Simulation summary

| compound | case | theory | remark | height of the fluorine atom over the uppermost atoms of the pristine surface [Å] | d_min(F–Si) [Å] | d_min(F–Ti) [Å] | distance d_F–F to the nearest neighbouring F of the overlayer [Å] | Bader charge of the fluorine atom [e] |
|---|---|---|---|---|---|---|---|---|
| transition state for diffusion of F into the Si-terminated C54-TiSi2(111) surface | axes a < b < c, the most weakly bound atom of an adsorbed layer of 4.4 F atoms/nm² (3 per cell), with the others left on the surface, between its most stable site up to 2.15 Å deep and that 2.15 to 4.3 Å deep | rev-vdW-DF2 | the clean surface is partly reconstructed | -2.88 | 1.99 | 2.04 | 5.30 | -0.91 |